DFT results

Compound	Space group	System	Method	Remark	Surface energy γ [J m⁻²]
(101)-oriented Mg4ZrAg5 surface	P4/mmm	12.4 Å film	r2SCAN+SOC	doubtful: it includes the strain energy of another functional's geometry	1.21